DFT results

Compound	System	Method	Remark	Result
gaseous ZrS	name: zirconium monosulfide	r2SCAN-D4//ωB97X-D3(BJ)	not checked against measurements; a ground state's spin is unsure	ionization energy (adiabatic) 6.91 eV; VEA 1.20 eV; AEA 1.30 eV
α-quartz SiO2(0001) with 9.7 geminal silanols per nm²	C atom (in C12H33N4Zr; bonded to 2 H, N and C; C-N 1.48 Å, C-C 1.51 Å) of reacted Zr(NEtMe)4 (turned into C12H33N4Zr (with H from the slab, on O)), coverage 0.70 per nm²	PBEsol ΔSCF on r2SCAN+rVV10 geometries	its lab check passed, but had no case like this; other products may be lower	C 1s XPS binding energy referred to the vacuum level of the surface before adsorption and calibrated to a single measured peak 291.50 eV
gas-phase reaction Ba(dmae)2 → Ba(dmae) + dmae	dmae: 2-dimethylaminoethoxo	a collision-limit estimate on CCSD(T)//PBE0-D3(BJ)	not checked against measurements	upper bound on log10(k∞/s⁻¹) at 200 °C -27.2; upper bound on log10(k∞/s⁻¹) at 300 °C -18.7; upper bound on log10(k∞/s⁻¹) at 400 °C -12.8
solid C22H49N3Si3 (SMILES C[Si](C)(C)N(C(=NC1CCCCC1)N([Si](C)(C)C)[Si](C)(C)C)C1CCCCC1)	crystalline molecular solid, P-1 symmetry, primitive-cell Z = 2	r2SCAN+rVV10//rev-vdW-DF2	the same calculation in rev-vdW-DF2 missed its lab check on differences between like compounds	electronic sublimation energy (no vibrational corrections) 140.8 kJ/mol; ΔH_sub(298 K) 138.2 kJ/mol
the aqueous equilibrium [Fe(H2O)6]³⁺ + CH2N5⁻ ⇌ [Fe(CH3N5)(OH)(H2O)4]²⁺ + H2O	ligand, in any protonation state: 5-aminotetrazolate	PBE0-D3(BJ)/SMD//B3LYP-D4 with 12 explicit outer waters	the same calculation in ωB97M-V/SMD missed its lab check; the method's mean absolute error on like measurements is 2.2 log units	log10 of the association constant at 25 °C 6.5
corundum (Al2O3)	Ga at the Al position (GaAl), spin-polarized, total moment 0 μB at charge state 0 and 1 μB at charge state -1	hybrid DFT (HSE06)	one charge is never the lowest (negative U); from an extrapolated curve; such barriers missed their lab check, and real ones can be far lower	classical electron capture barrier at charge 0 from the configuration coordinate diagram 0.31 eV; E_b (Marcus), electron capture, q = 0 0.32 eV
Rh vacancy on the Si-terminated (011) surface of MnP-type RhSi	unreconstructed surface, lowest-energy termination	RPBE + transition-state theory with r2SCAN vibrations	the same calculation in r2SCAN missed its lab check on pure metals' adatoms; a lower path may exist	log10 of the defect diffusion coefficient along [100] in cm²/s at 300 °C -15.5; log₁₀ δD (surface mass transport, cm³/s, 100 °C, along [100], stoichiometric) -48.9; log₁₀ δD (surface mass transport, cm³/s, 300 °C, along [100], stoichiometric) -34.4; log₁₀ δD (surface mass transport, cm³/s, 400 °C, along [100], stoichiometric) -30.4
V_O plus 2 N replacing 2 neighboring O, near the a-Al2O3/a-InGa3Zn2O8 heterointerface	z = 0.7 Å into amorphous Al2O3, with z = 0 at interface 1	hybrid DFT (HSE06)	one site in one model; the glass itself may hold the carrier; includes a wider rearrangement of the stack; this method missed its lab check	+2/0 CTL referenced to the VBM of amorphous InGa3Zn2O8 2.18 eV
amorphous InGaZnO4 (cooled at 270 K/ps)	O atom (bonded to 1 In, 1 Ga and 2 Zn; 2.78 Å from the defect) at an O vacancy holding two H (charge +2; as one H on metal and a hydroxyl; the missing O was bonded to 1 In, 1 Ga and 2 Zn; nearest metals Ga at 1.8 Å, Zn at 2.1 Å, In at 2.3 Å, Zn at 2.5 Å and Zn at 3.3 Å)	HSE06 on r2SCAN geometries	such values missed their lab check; a learned potential made the glass; the sign means little, as η is near 1	nuclear quadrupole coupling constant C_Q of ¹⁷O 3.11 MHz
Sc vacancy on Al/Sc-terminated C15 Al2Sc(110)	unreconstructed surface, lowest-energy termination	DFT (r2SCAN)	this method missed its lab check on pure metals' adatoms; uses lower magnetic states in which it wasn't relaxed; this ideal face wouldn't be stable in equilibrium	migration barrier parallel to [-110] 1.04 eV; Arrhenius activation energy for diffusion (formation + migration) in direction [-110], stoichiometric material at 300 °C 1.48 eV
pseudomorphic Ag on Fe(100)	-	r2SCAN+rVV10	-	equibiaxial mismatch strain ε_xx = ε_yy relative to the film's own fcc (100) (tensile > 0) -1.0 %
tetragonal P42/nmc ZrO2 with Ca substituting 3.12% of the cation sites and charge-compensating vacancies on 1.56% of the O sites	0 GPa, Zr31CaO63 quasirandom supercell, single configuration	HSE06 on r2SCAN+rVV10 geometries	the same calculation in r2SCAN+rVV10 missed its lab check	energy relative to the polar orthorhombic Pca2_1 phase 19.9 meV per formula unit
thermal ALD of Mo on Mo(110) using MoO2I2 and CO	doses: 10 Pa for 2 s then 100 Pa for 10 s, with 5 s purges	a mean-field microkinetic model on rev-vdW-DF2 (worse than guessing on published processes)	this model missed its lab check; saturation is unsure, as dense layers rebuild the surface; no growth of Mo, with solid C favoured; that may be false, as this functional puts deposition too far uphill; not yet steady	net Mo loading per cycle at T = 200 °C 0.011 atoms/nm²; net Mo loading per cycle at T = 300 °C 0.00 atoms/nm²; net Mo loading per cycle at T = 400 °C 0.077 atoms/nm²
P substituting for Ni at the Σ5 (210)[001] symmetric tilt grain boundary in CsCl-type NiAl	one solute atom per 0.73 nm²	RPBE	not checked against measurements	Rice-Wang ΔW_sep per solute, most favorable free-surface site on either side of the fracture (< 0 embrittling) -1.86 eV
an O vacancy near the interface of Al2O3 on GaN(0001)	3.1 Å into the amorphous Al2O3 from interface 1, the Ga face, (0001), of GaN against Al2O3, at a site bonded to 3 Al, Fermi level at the VBM of GaN, against O2 molecules	DFT (r2SCAN)	one site in one model; not checked against measurements	defect formation energy E_f for q = +1 4.50 eV; defect formation energy E_f for q = 0 6.46 eV
β-Si3N4(0001) (NH2: 6.0 nm⁻², NH: 6.0 nm⁻²)	band of the bend of NH bonded to two Si (mixed with the umbrella of CH3 bonded to Si; one mode per cell) at the reacting site after the step N-H* + SiMe3(NMe2) → N-SiMe2(NMe2)* + CH4, 1.5 nm² supercell	rev-vdW-DF2	such values missed their lab check in r2SCAN+rVV10; the product may have lower forms	harm. freq. 1225 cm⁻¹